formula; symmetry; method; remark; lowest zone-centre optic mode frequency (negative when imaginary) [1/cm]
TeAsBr; C2/m; PET-OMat-S+D3(BJ) (machine-learned potential); -; 48.13
In2AgSb; Amm2; PET-OMat-S (machine-learned potential); -; 34.50
Tm2PdPtAs2; P-4m2, no. 115; PET-OMat-S (machine-learned potential); -; 66.84
MgHg2SeTe2; Immm, no. 71; SevenNet-0 (machine-learned potential); -; -32.84
NaCuSe; Cmme, no. 67; MACE-MPA-0 (machine-learned potential); doubtful: it relaxed to a cell whose proportions differ from the given one's by over 8%; 68.45
SrTlAlSe4; P4/nbm; MACE-MPA-0 (machine-learned potential); -; 38.29
BaYLiSe3; Cmcm, no. 63; MACE-MPA-0 (machine-learned potential); -; 46.87
Ag2CuSiO4; I-4, no. 82; SevenNet-0 (machine-learned potential); -; 29.17
Sr2IrH5; I4mm; GGA-PBEsol; -; 112.9
C14H26PdO6; P-1, no. 2; rVV10; -; 40.40
Cu5PO4Te; P4/nmm; BEEF-vdW; -; -28.86
Ta2W5; R-3m, no. 166; GGA-PBEsol; -; 135.7